DFT results

At the DFT (PBEsol) level, Hf2P (space group No. 189) (-1.5% (0001) biaxial strain) shows a volume per atom of 17.1 Å^3/atom.
At the MACE-MPA-0 (machine-learned potential) level, ilmenite CdSnO3 (space group R-3) shows a volume per atom of 13.5 Å^3/atom.
At the DFT-LDA level, AgSn2 (space group No. 225) shows a volume per atom of 24.2 Å^3/atom.
At the DFT (PBE) level, RhCoIr2 (space group No. 12) (remark: not the ground state) shows a volume per atom of 13.6 Å^3/atom.
According to DFT (PBEsol), MoSb (space group P63/mmc) (remark: doubtful) has a volume per atom of 20.9 Å^3/atom.
At the SevenNet-0 (machine-learned potential) level, BaPbSn2O6 (space group P4/mmm) shows a volume per atom of 14.4 Å^3/atom.
According to MACE-MPA-0 (machine-learned potential), Pb4SSe2Te (space group No. 8) has a volume per atom of 30.8 Å^3/atom.
At the PET-OMat-S (machine-learned potential) level, TaVAsP (space group Imm2) shows a volume per atom of 15.7 Å^3/atom.